{"compound": "Ti4TaAl5 (110)", "space_group": "P2/m", "system": "t_film = 10.3 Å", "method": "HSE06", "E_vac − E_F [eV]": 3.77}
{"compound": "HfNb2V3N6", "space_group": "P3m1", "system": "neutral missing Hf atom (Va_Hf), 48-atom simulation cell", "method": "OFR2", "density of states N(E) averaged over approximately E_F ± 0.4 eV [states/eV per atom]": 0.375}
{"compound": "IrCuZn6", "space_group": "Pmm2", "system": "Au substituting for Cu, 1 in 4", "method": "r2SCAN+SOC", "density of states N(E) averaged over approximately E_F ± 0.4 eV [states/eV per atom]": 0.284}
{"compound": "Zr2MoB6", "space_group": "P6/mmm", "system": "Zr-site Hf (HfZr), substitution level 1/12", "method": "PBEsol", "substitutional energy [eV]": 0.03}
{"compound": "KNaPtTe2", "space_group": "Cmc21", "system": "Te-site Cl (ClTe) (7-fold site), substitution level 1/12", "method": "r2SCAN", "theoretical maximum bandgap in the neighbourhood of the Fermi energy [eV]": 0.471, "theoretical gap between the highest occupied and lowest unoccupied levels [eV]": 0.063}
{"compound": "Hg2Zn2STe3 (010)", "space_group": "Cm", "system": "t_film = 6.5 Å", "method": "HSE12", "electron affinity [eV]": 3.62}
{"compound": "pentaniobium trisilicide", "space_group": "I4/mcm", "method": "AM05", "density of states N(E) averaged over approximately E_F ± 0.4 eV [states/eV per atom]": 0.433}
{"compound": "Hf3C2N", "space_group": "C2/m", "method": "r2SCAN", "lattice parameter a [angstrom]": 5.633, "cell length b [angstrom]": 3.251, "lattice parameter c [angstrom]": 7.963, "ρ [g/cc]": 13.06, "average nearest-neighbor distance [angstrom]": 2.277, "average bond length from Hf to its 6 closest atoms [angstrom]": 2.299}
{"compound": "TaMoIr2Co4", "space_group": "Amm2", "system": "neutral missing Ir atom (VIr), 32-atom simulation cell", "method": "r2SCAN", "density of states N(E) averaged over approximately E_F ± 0.4 eV [states/eV per atom]": 0.701, "spin polarisation of the electronic states near the Fermi level [%]": -25.24, "total spin moment per cell [μB]": 13.25, "highest spin magnetic moment among all atomic sites [μB]": 1.310}
{"compound": "Nb3MoS7Se", "space_group": "R3m", "method": "GFN1-xTB (tight binding)", "density of states N(E) averaged over approximately E_F ± 0.4 eV [states/eV per atom]": 0.707}
{"compound": "MgTlO6I (11-20)", "space_group": "P312", "system": "t_film = 10.4 Å", "method": "optPBE-vdW", "remark": "doubtful: it includes the strain energy of another functional's geometry", "surface energy γ [J/m^2]": 1.20}
{"compound": "CrIrNi (010)", "space_group": "P21/m", "system": "t_film = 8.3 Å", "method": "vdW-DF-cx", "E_vac − E_F [eV]": 5.02}
{"compound": "Pb2CdO2I2", "system": "two-dimensional (2D) nanosheet", "method": "HSE06", "theoretical maximum bandgap in the neighbourhood of the Fermi energy [eV]": 3.464, "theoretical gap between the highest occupied and lowest unoccupied levels [eV]": 3.464}
{"compound": "CoCuIn3", "space_group": "P3m1", "method": "r2SCAN+rVV10", "density of states N(E) averaged over approximately E_F ± 0.4 eV [states/eV per atom]": 0.403}
{"compound": "CeCo12B6", "space_group": "R-3m", "method": "PBEsol", "density of states N(E) averaged over approximately E_F ± 0.4 eV [states/eV per atom]": 1.025, "spin polarisation of the electronic states near the Fermi level [%]": -25.57, "highest spin magnetic moment among all atomic sites [μB]": 0.818}
{"compound": "La3Bi2Se", "space_group": "P-3m1", "system": "(10-10) surface, 11.7 Å film", "method": "HSE06", "density of states N(E) averaged over approximately E_F ± 0.2 eV [states/eV per atom]": 0.498}
{"compound": "Ti5In4 (110)", "space_group": "I4/mmm", "system": "t_film = 21.4 Å", "method": "HSE06", "density of states N(E) averaged over approximately E_F ± 0.2 eV [states/eV per atom]": 0.516}
{"compound": "CaMgMo2O8", "space_group": "P422", "method": "rSCAN", "remark": "doubtful", "hole effective mass m_h* harmonically averaged over directions [m₀]": 1.820}
{"compound": "Sr4TiCoO8", "space_group": "Cmmm", "system": "O-site N (NO) (next to 1 Co), substitution level 1/16", "method": "PBEsol", "density of states N(E) averaged over approximately E_F ± 0.4 eV [states/eV per atom]": 0.228, "spin polarisation of the electronic states near the Fermi level [%]": -60.70, "total spin moment per cell [μB]": 3, "highest spin magnetic moment among all atomic sites [μB]": 0.874}
{"compound": "RuNiCu2", "space_group": "R3m", "system": "(11-20) surface, 6.4 Å film", "method": "HSE06", "theoretical E_gap [eV]": 0.00}
{"compound": "Al4InP3Sb2", "space_group": "Imm2", "method": "r2SCAN", "ρ [g/cc]": 3.741, "average nearest-neighbor distance [angstrom]": 2.438, "lattice parameter a [angstrom]": 4.122, "cell length b [angstrom]": 20.66, "lattice parameter c [angstrom]": 5.830, "average bond length from In to its 4 closest atoms [angstrom]": 2.575}
{"compound": "MnNiF6 (11-20)", "space_group": "R-3", "system": "t_film = 7.4 Å", "method": "r2SCAN+rVV10", "E_vac − E_F [eV]": 8.29}
{"compound": "VPtSe3Te", "space_group": "Pm", "system": "sheet, 2 layers", "method": "r2SCAN", "density of states N(E) averaged over approximately E_F ± 0.2 eV [states/eV per atom]": 0.124, "spin polarisation of the electronic states near the Fermi level [%]": 23.16, "highest spin magnetic moment among all atomic sites [μB]": 1.367}
{"compound": "thortveitite (scandium pyrosilicate)", "system": "Si-site vanadium, substitution level 1/8", "method": "HSE06", "lattice parameter a [angstrom]": 6.467, "cell length b [angstrom]": 8.547, "lattice parameter c [angstrom]": 4.745, "avg. dopant–NN distance (4 neighbors) [angstrom]": 1.775, "ΔV_atom/V_atom [%]": 1.300}